HSE06 predicts that C2H6BPO3 (P3) has a calculated least direct gap of 6.84 eV.